Computed values

2H-CuAlO2 [P63/mmc], (10-10) surface, 7.4 Å film by r2SCAN+D3(BJ) → ionization potential (IP) 4.76 eV
monoclinic Ga3Al2P4Sb [Cm], (010)-oriented surface, 7.9 Å thick film by GGA-PBEsol (remark: doubtful: the cell isn't fully relaxed) → ionization potential (IP) 5.30 eV
hexagonal BaCeN2 [P63/mmc], (11-20)-oriented surface, 3.6 Å thick film by HSE → ionization potential (IP) 2.22 eV
orthorhombic WVO4 [Pbcn], (010)-oriented surface, 5.5 Å thick film by HSE (remark: not the ground state) → ionization potential (IP) 5.88 eV
hexagonal KTe (dipotassium ditelluride) [P63/mmc], (11-20)-oriented surface, 8.3 Å thick film by HSE → ionization potential (IP) 4.30 eV
Ge2O3, two-dimensional (2D) nanosheet by HSEsol → ionization potential (IP) 6.65 eV
cubic KNa2Sb [Fm-3m], (110)-oriented surface, 10.9 Å thick film by HSE → ionization potential (IP) 3.36 eV
trigonal Cd6S2Se3Te [P31m], (10-10)-oriented surface, 12.9 Å thick film by HSE → ionization potential (IP) 6.26 eV
tetragonal RbNa2SbO4 [I-42m], (100)-oriented surface, 8.9 Å thick film by HSE12s → ionization potential (IP) 7.60 eV
monoclinic InGa2Al3P6 [C2], (100)-oriented surface, 5.9 Å thick film by LDA → ionization potential (IP) 5.74 eV
orthorhombic GdSeO3Cl [Pnma], (010)-oriented surface, 10.5 Å thick film by r²SCAN → ionization potential (IP) 7.42 eV
Mg2CdZnO4 [P3m1], (11-20) surface, 8.3 Å film by HSEsol → ionization potential (IP) 6.40 eV
W4MoS6Te4 [Cm], sheet, 2 layers by rVV10 (remark: doubtful) → ionization potential (IP) 4.40 eV
trigonal Ba2NH (barium nitride hydride) [P-3m1], (11-20)-oriented surface, 5.8 Å thick film by WC → ionization potential (IP) 1.98 eV
tetragonal AlN (aluminum nitride) [P42/mnm], (110)-oriented surface, 16.8 Å thick film by AM05 → ionization potential (IP) 5.62 eV; vs observed: AlN (P63mc): ionisation energy 9.5 eV (air-exposed epitaxial film, unchanged after sputter and anneal, synchrotron ARUPS)
In4S5Br, sheet, close pair by HSE (remark: doubtful) → ionization potential (IP) 5.54 eV
rhombohedral Mg2Pb3S3Se2 [R3m], (11-20)-oriented surface, 8.1 Å thick film by MS2 (remark: doubtful: the cells may differ in a second way, such as a distortion that only some of them made, so their differences needn't come from the stated change) → ionization potential (IP) 5.19 eV
Tl2Cu2HfS4 [C2/m], (010) surface, 3.7 Å film by N12 → ionization potential (IP) 5.02 eV
CuNb2O6 [P-1], (100) surface, 14.6 Å film by HSE (remark: not the ground state) → ionization potential (IP) 7.39 eV
Cs2Hg3Ge2S8 [P-1], (001) surface, 8.5 Å film by GGA-PBEsol → ionization potential (IP) 5.73 eV
orthorhombic Pb2SBr2 [Cmcm], two-dimensional (2D) nanosheet, 2-layer stack by r2SCAN+rVV10 → ionization potential (IP) 5.48 eV
trigonal Cs2LiIrBr6 [P-3m1], (11-20)-oriented surface, 7.4 Å thick film by TASK → ionization potential (IP) 5.37 eV
rhombohedral CuGeAsS [R3m], (11-20)-oriented surface, 9.6 Å thick film by optB86b-vdW → ionization potential (IP) 5.01 eV
tetragonal AlP (aluminum phosphide) [P42/mnm], (001)-oriented surface, 11.7 Å thick film by r²SCAN → ionization potential (IP) 5.84 eV